Calculated properties

[DFT-PBE] LuTaO4 (P2/c), (001) surface, d_slab = 7.9 Å: ionization potential (IP) = 6.31 eV
[DFT (LDA)] SiC (P3m1), phosphorus replacing carbon (PC) (site 2 of 5), 1 in every 20 substituted (remark: doubtful: it includes the strain energy of another functional's geometry): substitutional energy = 2.40 eV
[DFT (r2SCAN)] CuAu-type NaBi, (110) surface, d_slab = 14.4 Å (remark: doubtful: it includes the strain energy of another functional's geometry): surface energy γ = 0.29 J/m2
[DFT (r2SCAN)] CdHgZn3S5 (R3m), (11-20) surface, 5.9 Å film: calculated Eg^dir = 2.165 eV
[revPBE] Ca2PdCd (Amm2), (010) surface, d_slab = 8.3 Å: workfunction = 2.68 eV
[DFT-PBEsol] clausthalite (PbSe), (001) surface, d_slab = 9.1 Å: calculated Eg^dir = 0.681 eV [lab value: bulk PbSe (rocksalt, Fm-3m): smallest direct gap 0.29 eV (300 K)]
[DFT-PBE] orthorhombic LaTaO4 (remark: doubtful: it includes the strain energy of another functional's geometry): ΔHf = -3.25 eV/atom
[DFT-PBEsol] Ti12In2GaSn (P-6m2): electronic DOS in a window of about ±0.4 eV centered on the Fermi energy = 1.144 states/eV per atom, shear modulus (VRH average) = 46.90 GPa, polycrystalline Young's modulus (Hill) = 124.8 GPa, elastic constant C11 = 184.5 GPa, elastic constant C12 = 103.6 GPa, elastic constant C13 = 73.06 GPa